Compound	Symmetry	Theory	E_form [eV per atom]
TlAg2AuF8	P-1	r²SCAN	-1.49